DFT results

HISS predicts that a Ge dangling bond (backed by three Si) with added Cl near the interface of SiO2 on relaxed Si0.75Ge0.25(001) (0.6 Å into the Si0.75Ge0.25 from interface 2) (remark: one site in one model; shallow levels aren't counted; a lower structure may be missing) has a charge state with the lowest formation energy at every Fermi level in the Si0.75Ge0.25 gap of 0.00 e.